Computed values

## monoclinic ZrO2 [P21/c], Co on Zr's site, charge -1, spin 2, about C1 symmetry, nucleus: O with 3 Zr at 2.11 to 2.21 Å and 1 Co at 2.33 Å, 2.33 Å from the atom with the most spin
r2SCAN on HSE06 geometries results
remark: in a test radical the isotropic part was over 25% off the all-electron value
isotropic ¹⁷O hyperfine constant A$_{iso}$: -8.24 MHz
¹⁷O anisotropic hfi parameter (A∥ − a)/2: -2.42 MHz